Compound	System	Theory	Remark	Result
the reaction CH3CH(CH3)OH* → CH3CH(CH3)O* + H* on Mo(110) precovered with 1.1 PhMe per nm²	1.75 nm² cell	r²SCAN+rVV10//rev-vdW-DF2	the same calculation in rev-vdW-DF2 missed its lab check on clean surfaces' barriers	activation energy (E_a) relative to the adsorbed reactant state 0.21 eV
reaction Ni(CH2CHCH2)(Cp)* → Ni(Cp)* + CH2CHCH2* on Ni-terminated δ-Ni2Si(100) (axes b < a < c)	-	r²SCAN+rVV10//rev-vdW-DF2	the same calculation in rev-vdW-DF2 missed its lab check; an adsorbate's ring lies on the surface, and has nearly left its metal; the saddle is mainly another motion than the bond's breaking	activation energy (E_a) relative to the adsorbed reactant state 0.22 eV
reaction N2H4* → 2 NH2* on Ru(0001) precovered with 1.3 hfac per nm²	1.59 nm² cell, hfac: hexafluoroacetylacetonate	optB88-vdW//rev-vdW-DF2	the same calculation in rev-vdW-DF2 missed its lab check on clean surfaces' barriers	activation energy (E_a) relative to the adsorbed reactant state 0.53 eV; E_a of the reverse step, with the products adsorbed apart as the reference 1.56 eV
reaction Ir(CH2CHCHCH2)(Cp)* → Ir(Cp)* + CH2CHCHCH2* on Ir(111) precovered with 1.9 (Cp) per nm²	in-plane cell area 1.61 nm²	optB88-vdW//rev-vdW-DF2	the same calculation in rev-vdW-DF2 missed its lab check on clean surfaces' barriers; the layer has a lower arrangement that the search missed; DFT didn't follow the whole path	activation energy (E_a) relative to the adsorbed reactant state 1.32 eV; transition-state energy relative to the gas-phase reactant 0.21 eV
reaction AlH2(iPr-amd)* → AlH(iPr-amd)* + H* on Al-terminated Ni2Al3(10-11)	iPr-amd: N,N'-diisopropylacetamidinate	r²SCAN+rVV10//rev-vdW-DF2	the same calculation in rev-vdW-DF2 missed its lab check	activation energy (E_a) relative to the adsorbed reactant state 0.51 eV; transition-state energy relative to the gas-phase reactant -1.81 eV
Al–C2H5 bond cleavage in adsorbed Al(C2H5), giving Al* + C2H5*, on Al/Ru-terminated RuAl(110)	-	rev-vdW-DF2	this method missed its lab check	activation energy (E_a) relative to the adsorbed reactant state 0.83 eV
cleavage of adsorbed cyclo[CH(SiI2)CHCHCHCH] into adsorbed cyclopentadienyl and adsorbed SiI2 on the mixed Co/Si-terminated CoSi2(110) surface	-	rev-vdW-DF2	this method missed its lab check; further bonds break past the saddle	activation energy (E_a) relative to the adsorbed reactant state 0.73 eV
reaction Rh(CH2CHCH2)(CO)2* → Rh(CO)2* + CH2CHCH2* on the Al/Rh termination of RhAl(110) precovered by CH3 at 5.9 per nm²	in-plane cell area 1.01 nm²	r²SCAN+rVV10//rev-vdW-DF2	the same calculation in rev-vdW-DF2 missed its lab check on clean surfaces' barriers; the barrier may be too high, as the path starts above the reactants' lowest state; the layer rearranges into a higher form than its reference, and a lower one may exist; the saddle is mainly another motion than the bond's breaking	activation energy (E_a) relative to the adsorbed reactant state 1.94 eV; transition-state energy relative to the gas-phase reactant -0.73 eV; E_TS(covered) − E_TS(clean), both relative to the gas phase 2.09 eV
decomposition of AlI3* to AlI2* + I* over aluminum-terminated Al3Ti(110) with preadsorbed bromine (8.6 atoms/nm²)	in-plane cell area 1.4 nm²	optB88-vdW//rev-vdW-DF2	the same calculation in rev-vdW-DF2 missed its lab check on clean surfaces' barriers; the surface itself rearranges; the layer rearranges into a lower form than its reference; an adsorbed state may be short-lived; it may split as it lands; the layer has a lower arrangement that the search missed; counts from the reactant's rearranged layer; the top may be too high, as its layer is in a higher form than the reactant's; may include a further rebuilding of the surface	activation energy (E_a) relative to the adsorbed reactant state 1.64 eV
elementary step cyclo[CCHCHCHCHCH]* → cyclo[CCCHCHCHCH]* + H* on C54-type TiSi2(131) with mixed Si/Ti termination (lattice setting a < b < c)	-	rev-vdW-DF2	this method missed its lab check	activation energy (E_a) relative to the adsorbed reactant state 0.87 eV
reaction Ni(acac)2* → Ni(acac)* + acac* on Ni/Si-terminated NiSi(111) precovered with 2.6 H per nm²	1.54 nm² cell, acac: acetylacetonate	r²SCAN+rVV10//rev-vdW-DF2	the same calculation in rev-vdW-DF2 missed its lab check on clean surfaces' barriers; the layer rearranges into a higher form than its reference, and a lower one may exist; the path may rise further; only an estimate, as no saddle converged; DFT didn't follow the whole path	activation energy (E_a) relative to the adsorbed reactant state 0.24 eV; transition-state energy relative to the gas-phase reactant -2.49 eV
the reaction cyclo[C(CH3)(SiH3)CHCHCHCH]* → (MeCp)* + SiH3* on Si-terminated HfSi(210) (axes b < c < a)	-	RPBE//rev-vdW-DF2	-	activation energy (E_a) relative to the adsorbed reactant state 0.36 eV; transition-state energy relative to the gas-phase reactant -0.20 eV
N2_ad → 2 N_ad on Pt(111)	-	rev-vdW-DF2	this method missed its lab check	activation energy (E_a) relative to the adsorbed reactant state 3.10 eV; transition-state energy relative to the gas-phase reactant 2.79 eV
on Rh(100), the step BHOC(CH3)(CHC(CH3)(O))(a) → acac(a) + BH(a)	acac: acetylacetonate	optB88-vdW//rev-vdW-DF2	the same calculation in rev-vdW-DF2 missed its lab check; a bond is so stretched that an adsorbate may be little more than its pieces; a lower path, on which other bonds change too, may exist; the barrier may be far too high, as the path may not begin at the reactant's lowest pose; further bonds break past the saddle	activation energy (E_a) relative to the adsorbed reactant state 0.87 eV
AlH(CH3)2(ad) → Al(CH3)2(ad) + H(ad) on Al/Ni-terminated NiAl(110) precovered with CH2CHCH2 at 3.2 × 10¹⁴ cm⁻²	in-plane cell area 0.94 nm²	rev-vdW-DF2	this method missed its lab check on clean surfaces' barriers	activation energy (E_a) relative to the adsorbed reactant state 0.28 eV; transition-state energy relative to the gas-phase reactant -1.46 eV; E_TS(covered) − E_TS(clean), both relative to the gas phase 0.26 eV
reaction Mo(N(CH3)2)3* → Mo(N(CH3)2)2* + N(CH3)2* on Mo/Si-terminated tetragonal MoSi2(110)	-	r²SCAN+rVV10//rev-vdW-DF2	the same calculation in rev-vdW-DF2 missed its lab check	activation energy (E_a) relative to the adsorbed reactant state 0.96 eV